Q: What does PBEsol ΔSCF on r²SCAN+rVV10 geometries give for a surface O atom (bonded to H and 2 La, and to Ti of the adsorbate; 0.1 Å above the adsorbate-free surface's top heavy atom) beside the adsorbed product of the step O-Ti(NMe2)3* + H2O → O-Ti(NMe2)2(OH)* + HNMe2 (earlier: Ti(NMe2)4 binds at O-H and loses NMe2 as HNMe2) on hydroxyl-covered hexagonal La2O3(0001) bearing 10.0 OH groups per square nanometer (surface concentration Γ = 0.83 nm⁻²) (remark: its lab check passed, but had no case like this; one of several forms of this termination; the surface is metastable, as it has a lower form; the product may have lower forms; a little less sure, as it converged slowly)?
A: The O 1s binding energy (referenced to the vacuum level of the adsorbate-free surface, calibrated to one measured line) is 534.66 eV.

Q: What does ωB97M-V//r²SCAN+rVV10 give for the ligand transfer F* + SiHCl(CH3)2 → H* + SiFCl(CH3)2, which hands H to a top Ga atom (originally bonded to 3 F and 2 O) on fluorinated β-phase Ga2O3(010) with 11.6 F per square nanometre (simulation cell with a 1.37 nm² cross-section parallel to the surface) (remark: r2SCAN+rVV10 missed its lab check on barriers; a more strongly bound state lies off this path; the surface is metastable, as it has a lower form)?
A: The overall barrier including desorption (largest rise from any state to a later one) is 0.98 eV.

Q: What does harmonic transition-state theory on RPBE//rev-vdW-DF2 give for Ta(CH3)3Cl2* → Ta(CH3)3Cl* + Cl* over Si-terminated TaSi2(10-12) in the presence of 6.5 CH3 per nm² (1.53 nm² of surface per periodic cell) (remark: the saddle has no imaginary mode on a rigid slab; the surface itself rearranges; the layer rearranges into a higher form than its reference, and a lower one may exist; may be too fast, as any rise to the separated fragments isn't counted)?
A: The log10 γ (reaction probability per gas-phase collision with the surface, no blocking by the layer, 300 °C) is -49.6.

Task: estimate the DD-PBE0 on HSE06 geometries result for Ca on Al's site next to Si on Al's site in alpha-Al2O3 [R-3c] (charge +2, spin 1, about C1 symmetry, nucleus: Si with 6 O at 1.80 to 1.84 Å, part of the defect, 5.28 Å from the atom with the most spin) (remark: the isotropic part lacks core polarization).
Answer: isotropic ²⁹Si hyperfine parameter A_iso 0.18 MHz and anisotropic HF interaction constant b for ²⁹Si (defined by A∥ = a + 2b) -0.09 MHz

Task: estimate the r²SCAN+rVV10 result for the •Si≡Si3 defect near the HfO2/Si(001) interface (0.7 Å into the Si from interface 2, the lower (001) face of Si against HfO2, total charge 0, reaction: Si• + HF → Si-F + H) (remark: one path at one site in one model; the released atom ends up bonded, not free; more than one step, with one saddle converged; the reactants have a lower arrangement; a carrier stays in the bands, so the reacting atoms have another charge; not checked against measurements).
Answer: forward activation energy 0.15 eV

Q: What does PBEsol on rescaled r²SCAN geometries give for an unsupported Ø 0.96 nm nanowire with [111] axial orientation, made of Al1 Os1 [Pm-3m] (periodic Al14Os14 cell of 28 atoms, current parallel to the wire, at 300 K) (remark: not checked against measurements; functionals differ widely on its moments)?
A: The ballistic-limit conductance (chemical potential shift Δμ = -0.2 eV) is 6.51 G₀, the ballistic-limit conductance (chemical potential shift Δμ = -0.1 eV) is 6.83 G₀, the ballistic-limit conductance (chemical potential shift Δμ = +0.1 eV) is 6.02 G₀ and the ballistic-limit conductance (chemical potential shift Δμ = +0.2 eV) is 4.85 G₀.

Q: What does r²SCAN give for an In atom (neighbours O at 2.07, 2.08, 2.14, 2.15 and 2.22 Å; nearest metal Zn at 2.98 Å; 6.47 Å from the defect) at an O vacancy holding one H (charge 0; as H on metal; the missing O was bonded to 2 Ga and 1 Zn; nearest metals Ga at 1.7 Å, Zn at 2.0 Å, Ga at 2.3 Å, Zn at 3.0 Å and Zn at 3.4 Å) in a-InGaZnO4 (low density, 5.24 g/cc) (remark: a learned potential made the glass; it may ionize in a larger cell; this form is never the stable one in HSE06)?
A: The s-orbital spin population in the atom's PAW sphere is 0.003 electrons, the n_p↑ − n_p↓ within the atomic PAW sphere is 0.001 electrons and the d-orbital spin population in the atom's PAW sphere is 0.001 electrons.

Q: What does r²SCAN+rVV10 give for an unsupported (101) nanosheet comprising 8 cationic layers of orthorhombic Pca21-ZrO2 (polar axis along c, 3 O per surface replaced by 2 F each, per 37 Å² cell) (remark: not checked against measurements; includes the effect of the field from its faces' net charge; the bare film is only metastable; it may have no barrier to the lower form; only metastable)?
A: The substitution energy per O replaced with 2 F, relative to the clean slab, with HF as reactant and H2O as by-product (negative if exothermic) is -2.349 eV.

Q: What does PBEsol give for Hf diffusion in bulk hcp Ru (remark: the same calculation in r2SCAN missed its lab check)?
A: The excess energy of Hf on a substitutional site over the most favorable Hf configuration there is 0.00 eV and the excess energy of the Hf_Ru–V_Ru defect complex over the most favorable Hf state there is 2.69 eV.

Q: What does a mean-field microkinetic model on optB88-vdW//rev-vdW-DF2 (worse than guessing on published processes) give for thermal ALD of NiAl on Al-terminated NiAl(100) using NiCl2(TMEDA) followed by Al(CH3)3 (doses: 10 Pa for 2 s then 100 Pa for 10 s, with 5 s purges, tmeda: tetramethylethylenediamine) (remark: this model missed its lab check; growth from the precursor alone may be false; the precursor already loosens a ligand as it lands; the model has no sink for the precursor's carbon, so any that stays limits growth; saturation is unsure, as dense layers rebuild the surface; the cycles deposit an excess of the co-reactant's metal, with solid C favoured; the co-reactant alone keeps depositing its own metal; the precursor alone deposits more if its residues can form a compound)?
A: The net areal density of Al atoms added per cycle at 400 °C is 2.9 atoms/nm² and the net areal density of Ni atoms added per cycle at 400 °C is 0.00 atoms/nm².

Q: What does ωB97M-V/SMD//B3LYP-D4 give for the third transition state in the aqueous oxidation of the Ga-P bond of Ga(OH)2(H2O)-PH2 (a cluster model of GaP) by H2O2 (4 further explicit waters, etchant at 1 mol/L, multistep oxidation; at this point: P-O forms, Ga-P breaks, O-O breaks and H transfer) (remark: probably too high, as this functional overestimates saddles with a long O-O bond)?
A: The Ga–P(leaving group) Wiberg bond index is 0.21, the q_IAO(central Ga) is 1.28 e and the IAO charge on the leaving P is 0.38 e.

Task: estimate the ωB97M-V/C-PCM//B3LYP-D4 result for the reaction of H2O2 with Ti(OH)2F–OTi(OH)3 (model compound for TiO2) in water that cleaves the Ti–O linkage but not the reagent's O–O bond (3 additional explicit water molecules, 1 M etchant, pathway in which the metal first binds the incoming group) (remark: this method missed its lab check; includes the metal's uptake of water; the metal may hold too few waters; forms with a further bridge, which can be much lower, were left out).
Answer: G_rel of the reactant complex (RC) at 25 °C, with the infinitely separated reactants set to zero -24.1 kJ/mol, free energy of TS1 (Ti–O formation with H transfer) relative to the isolated reactants at 25 °C -6.7 kJ/mol, Gibbs free energy of the first intermediate (bond intact, new non-water ligand on the metal) relative to the separated reactants at 25 °C -49.9 kJ/mol, relative Gibbs energy of TS2 (hydrogen transfer, 25 °C, separated reactants as zero) -45.3 kJ/mol, ΔG of the second intermediate vs. separated reactants (bond intact, new ligand other than H2O on the metal, 25 °C) -62.6 kJ/mol and Gibbs free energy change at 25 °C from the isolated reactants to the third transition state (transfer of hydrogen) -1.3 kJ/mol

Task: estimate the PBE0-D3(BJ)//ωB97X-D3(BJ) result for the gas-phase silylation Ni(Me-amd)2 + SiH4 → Ni(Me-amd)(SiH3) + HMe-amd (HMe-amd: N,N'-dimethylacetamidine, Me-amd: N,N'-dimethylacetamidinate) (remark: not checked against measurements; the saddle lies below the separated products).
Answer: transition-state enthalpy relative to the separated reactants at 298 K for the triplet pathway 61.5 kJ/mol

Q: What does TASK give for an As vacancy near the Al2O3/Ga-terminated GaAs(001) interface (depth 7.6 Å into GaAs from interface 1 (top cation-terminated GaAs(001)/Al2O3 interface), bonded to 4 Ga) (remark: one site in one model; shallow levels aren't counted; the defect moves or rebonds away from this site)?
A: The charge state with minimum formation energy at the GaAs VBM is 1 e and the favored charge state under n-type-limit conditions, E_F = E_C of GaAs is -3 e.

Q: What does rev-vdW-DF2 give for an ordered monolayer of the sulfonic acid C8H18O3S (R-SO3H → RSO3* + H*, R = octyl, H* on a surface anion) on pristine (10-10) face of GaN (packing density 4.06 molecules/nm², 2 per supercell)?
A: The number of gauche defects in the chains is 0 per cell, the average number of bonds to the surface is 1.5 per molecule and the mean molecule–substrate oxygen–gallium bond distance is 1.98 Å.

Q: What does r²SCAN give for a Ga atom (neighbours O at 1.79, 1.84, 1.88 and 1.90 Å; nearest metal Zn at 2.89 Å; 2.29 Å from the defect) at interstitial H (charge +1; as a hydroxyl; nearest metals Ga at 2.3 Å, Zn at 2.4 Å, Ga at 2.5 Å, Ga at 2.5 Å and Zn at 2.6 Å) in a-GaZnO (Ga:Zn = 2:1) (remark: not checked against measurements; a learned potential made the glass; without the cell's charged background, about 0.2 eV higher per unit of positive charge; with the core hole its sign may differ)?
A: The initial-state chemical shift of the Ga 1s binding energy from its mean in the defect-free film is 0.18 eV and the Ga 1s binding energy shift in the initial-state approximation, relative to the same atom without the defect is 0.68 eV.

Task: estimate the rev-vdW-DF2 result for a bilayer of α-In2Se3-type Ga2Te3 (fourfold side up) on α-In2Se3-type Ga2Te3 (fourfold side down) in AbBcA AbCcA stacking (sites lettered from the bottom, anions in capitals) (remark: not checked against measurements; rough, as the gap is nearly or fully closed; a layer's own planes slip at some shifts, so it may keep its form only by symmetry; sensitive to the choice of valence shells).
Answer: spacing of the atomic planes bounding the van der Waals gap 4.052 Å

Q: What does ωB97M-V/SMD//B3LYP-D4 give for the second intermediate in the aqueous cleavage of the Si-H bond of Si(SiH3)2(OH)-H (a cluster model of silicon) by OH⁻ with N(CH3)4⁺ (3 further explicit waters, etchant at 1 mol/L, its parts already together, associative path; at this point: with the bond broken and a new group on the center)?
A: The q_IAO(central Si) is 1.06 e and the IAO charge on the leaving H is -0.50 e.

Q: What does optB86b-vdW give for a parallel bilayer of CaI2 midway between AbC AbC and AbC BcA stacking (anion positions in capital letters, lowest atomic plane first) (remark: not checked against measurements; sensitive to the choice of valence shells)?
A: The total energy relative to the AbC AbC-stacked bilayer is 19.75 meV per unit cell and the spacing of the atomic planes bounding the van der Waals gap is 3.566 Å.

Task: estimate the LAK on r²SCAN geometries result for an O atom (bonded to 1 In, 1 Ga and 1 Zn; 3.45 Å from the defect) at an O vacancy (charge 0; the missing O was bonded to 3 Ga; nearest metals Ga at 1.4 Å, Ga at 1.7 Å, Ga at 2.4 Å, Ga at 3.5 Å and In at 3.6 Å) in amorphous In-Ga-Zn oxide (In:Ga:Zn = 1:4:1) (remark: such values missed their lab check; a learned potential made the glass).
Answer: nuclear quadrupole coupling constant C_Q of ¹⁷O 5.13 MHz

Task: estimate the RPBE result for Mg replacing Co at the coincident-site interface formed by Si-terminated CoSi2(111) and β-Si3N4(0001) (1 solute per 0.49 nm², 4:1 surface unit cell match, twist angle 0°, Si3N4 strain -1.2% and -1.2%) (remark: the same calculation in r2SCAN missed its lab check; an idealized interface, with no sites tried inside the Si3N4; depends on the coverage, as the cell is narrow; the fracture surfaces are metastable).
Answer: Rice-Wang embrittlement energy per solute atom, signed negative for embrittlers and positive for cohesion enhancers, solute ending up on the CoSi2 fracture surface -0.55 eV

Task: estimate the LDA result for Pca2₁ HfO2 with La on 6.25% and W on 3.12% of the cation sites (zero stress, one Hf29La2WO64 special quasirandom structure (SQS)) (remark: not checked against measurements).
Answer: B_H 223 GPa and arithmetic mean of the Voigt and Reuss shear moduli 109 GPa

Q: What does HSE06 ΔSCF on r²SCAN+rVV10 geometries give for a C atom (bonded to H, O and 2 C) of intact adsorbed iPrOH on In2O3(111) (bixbyite, clean surface) (surface concentration Γ = 0.56 nm⁻²)?
A: The C 1s binding energy (referenced to the vacuum level of the adsorbate-free surface, calibrated to one measured line) is 292.14 eV.

Task: estimate the rev-vdW-DF2 result for an ordered monolayer of the aminosilane C14H16F17NSi (O-H* + R-SiMe2(NMe2) → O-SiMe2R* + HNMe2, R = 1H,1H,2H,2H-perfluorodecyl) on α-quartz SiO2(10-10) with 7.6 vicinal silanols per nm² (2.55 molecules per nm², 2 per cell).
Answer: number of gauche defects in the chains 0 per cell, average number of bonds to the surface 1 per molecule and mean molecule–substrate silicon–oxygen bond distance 1.71 Å